Calculated properties

MoH2Cp2 adsorbed on Mo(110) precovered with 1.7 (Cp) per nm², periodic surface cell of 1.75 square nanometres by rev-vdW-DF2 (remark: this method missed its lab check on clean surfaces; an adsorbate's ring lies on the surface, and has nearly left its metal; an adsorbed state may be short-lived; it may split as it lands) => change in adsorption energy from the clean surface (positive if weaker) 0.47 eV